Computed values

- wurtzite gallium nitride, Ca(Ga)–S(N) complex, +1 charge state, S = 1/2, symmetry close to Cs: r2SCAN on HSE06 geometries net spin on all the Ca atoms 0.04 electrons, net spin on all the Ga atoms -0.02 electrons, net spin on all the N atoms 0.98 electrons, net spin on all the S atoms 0.01 electrons
- monoclinic gallium oxide, Ca(Ga)–Li(Ga) complex, q = 0, S = 1/2, 4-fold and 6-fold coordinated Ga sites with mean O–Ga distances of 1.84 and 2.00 Å, approximate C1 symmetry: r2SCAN on HSE06 geometries net spin on all the Ca atoms 0.00 electrons, net spin on all the Ga atoms 0.00 electrons, net spin on all the Li atoms 0.00 electrons, net spin on all the O atoms 1.00 electrons